Computed values

Within PBE, InB3P4 in No. 215 is found to have an enthalpy of mixing ΔH_mix from the F-43m end members InP and BP of 434.6 meV per atom.